Computed values

hydroxylated monoclinic ZrO2(-111), with 4.5 bridging OH per nm², surface Zr atom (bonded to 6 O, and to N of the adsorbate; 1.6 Å below the adsorbate-free surface's top heavy atom) beside intact adsorbed 1,2,4-triazole, coverage 0.75 per nm² by HSE06 ΔSCF on r²SCAN+rVV10 geometries (remark: its lab check passed, but had no case like this; its calibration, in a metal, may not carry over; less sure for a transition metal in a compound) -> E_B(Zr 3d5/2) (adsorbate-free surface E_vac = 0, calibrated to one experimental line) 185.89 eV